Ni2AgIn2 (P3m1), (11-20) surface, 6.4 Å film / HSE06 / density of states within about 0.2 eV of the Fermi energy: 0.442 states/eV per atom
Li8N2Te (I41md), Se_{Te}, 1 in 4 / PBEsol / calculated largest eigenvalue gap in the neighborhood of the Fermi level: 2.230 eV / calculated occupied-unoccupied gap: 2.230 eV
Sr4Cu4Bi3Sb (Imm2) / HSE06 / calculated band gap: 0.37 eV
Sr4Cu2Al3 (010) surface (C2/m), 6.0 Å film / optPBE-vdW (remark: doubtful: it includes the strain energy of another functional's geometry) / surface energy σ: 0.75 J m-2
In3GaSe3S, sheet / WC (remark: doubtful) / valence band maximum below the vacuum level: 5.94 eV
TaTi3V6Cu2 (R3m) / HSE06 / density of states within about 0.4 eV of the Fermi energy: 0.818 states/eV per atom / ΔE_mix vs. R-3m Ti2V3Cu and R-3m Ta2V3Cu: 3.167 meV atom⁻¹
In2GaTe2Se (I4mm), neutral Se-on-Ga antisite, 30-atom cell / HSE06 / density of states within about 0.4 eV of the Fermi energy: 0.354 states/eV per atom
BaPt4B4 (I4/m), Ga_{B}, 1 in 12 / r2SCAN / unit cell dimension a: 8.542 Å / cell length c: 3.628 Å / mean distance between the dopant and its 6 nearest neighbours: 2.395 Å / ΔV_atom/V_atom: 3.699 %
RuAl5 (I4/mcm), Pt_{Ru}, 1 in 8 / r2SCAN / unit cell dimension a: 6.404 Å / cell length c: 9.699 Å / mean distance between the dopant and its 10 nearest neighbours: 2.629 Å / ΔV_atom/V_atom: 0.271 %
In3GaAl2AsP5 (Cm) / PET-OMAD-S (machine-learned potential) / bulk elastic modulus: 70 GPa
Ba3YFe2O9 (P-3m1), neutral V_{Ba} (site 2 of 2), 30-atom cell / TASK / density of states within about 0.4 eV of the Fermi energy: 0.317 states/eV per atom / electron spin polarization in an energy window around EF: 14.19 % / total magnetization of the cell: 12.36 μB / largest on-site spin moment: 3.006 μB
SnGeSe2, Bi_{Se} (next to 2 Ge and 1 Sn) in a sheet, 1 in 16 / rVV10 (remark: doubtful) / electron work function: 4.16 eV
TlSnCl3 (R3c), neutral V_{Tl}, 30-atom cell / PBEsol / average outward relaxation of the first-neighbor shell around the defect: 0.396 Å / displacement d_max of the most displaced host atom: 0.618 Å
BaSrAg2Sb2 (P-3m1), As substituting for Sb, 1 in 8 / r2SCAN / unit cell dimension a: 4.792 Å / cell length c: 8.951 Å / mean distance between the dopant and its 3 nearest neighbours: 2.677 Å / ΔV_atom/V_atom: -1.566 %
W4Mo2C3 (Cm), (010) surface, 4.5 Å film / PBEsol / surface energy σ: 3.50 J m-2
Cu6AlAg (Cmmm) / EAM (force field) (remark: doubtful: it relaxed to a cell whose proportions differ from the given one's by over 8%) / volume per atom: 13.4 A^3/atom